## Zn2Al5 (space group C2/m, no. 12)
LDA results
density of states within about 0.4 eV of the Fermi level: 0.352 states/eV per atom

## YCI, neutral antisite Y on the I sublattice in a sheet, supercell size: 24 atoms
PBEsol results
density of states within about 0.4 eV of the Fermi level: 0.387 states/eV per atom

## In3PAs2 (space group I-4m2, no. 119), Pb replacing In (next to 4 As), -1.5% equibiaxial strain parallel to (001), Pb doping level 16.7%
PBE+D3 results
remark: doubtful
net spin moment of the cell: 0.017 μB
largest spin moment on one atom: 0.002 μB

## LaY2 (space group P-6m2, no. 187)
PET-OMat-S (machine-learned potential) results
remark: without LO-TO splitting
highest zone-center phonon: 137 cm-1